DFT results

Formula  Space group  Case  Method  Remark  Result
intermetallic CuZn8  I4/mmm, No. 139  Mg-on-Zn substitution (MgZn) (next to 2 Cu and 10 Zn), 1-in-24 replacement  r2SCAN meta-GGA  -  average DOS within approximately ±0.4 eV of the Fermi level 0.292 states/eV per atom
intermetallic YCo4Al  P-6m2, No. 187  Pt-on-Co substitution (PtCo) (6-fold site), 1-in-24 replacement  WC  doubtful: it includes the strain energy of another functional's geometry  ΔE_sub -0.76 eV
Ba2AlBiO6  Fm-3m  Ir substituting for Bi, 1 in 4  GGA-PBEsol  doubtful: the moment doesn't fit the electron count, so bands are partly filled on this k-mesh  M_tot per cell 2.517 μ_B; largest on-site spin moment 1.226 μ_B
ordered PtS0.5SeTe0.5  Cm, No. 8  Sb-on-Te substitution (SbTe) (site 2 of 2), 16.7% Sb-doped  rVV10  -  average DOS within approximately ±0.4 eV of the Fermi level 0.277 states/eV per atom
SrAg2AlSe4 (strontium silver aluminum selenide)  I222, No. 23  -  PET-OMAD-S (machine-learned potential)  without LO-TO splitting  ω_max(Γ) 345 1/cm
TiS (titanium sulfide)  P-6m2, No. 187  Sc-on-Ti substitution (ScTi), 1-in-18 replacement  HISS  -  average DOS within approximately ±0.4 eV of the Fermi level 0.170 states/eV per atom
Zr2VN2 (zirconium vanadium nitride)  C2/m, No. 12  (110) surface, 8.2 Å thick  r2SCAN meta-GGA  -  average nearest-neighbor distance 2.030 Å; separation of the film's two opposite outermost atomic planes 7.685 Å; minimum distance between any two atoms 1.876 Å
intermetallic LaSc2Ga2  I4/mmm, No. 139  Ta-on-Sc substitution (TaSc), 1-in-10 replacement  optB88-vdW  doubtful: it includes the strain energy of another functional's geometry  ΔE_sub 1.08 eV
CsRb2CrF6  Fm-3m  -  r2SCAN+rVV10  -  magnetization M 0.30 μ_B/atom
intermetallic SrLaAg10  Pmmm, No. 47  neutral Ag vacancy (VAg) (site 2 of 5), 24-atom supercell, elemental reference states  r2SCAN meta-GGA  -  defect formation enthalpy ΔH_f 0.83 eV
LaTlI (lanthanum thallium iodide)  -  Sc-on-La substitution (ScLa) in a sheet, 1-in-8 replacement  HISS  doubtful  ionization potential 4.23 eV
Ba2Ga3Si (barium gallium silicide)  P-6m2, No. 187  (11-20) surface, 4.3 Å thick  HSE06 hybrid DFT  -  calculated E_g 0.00 eV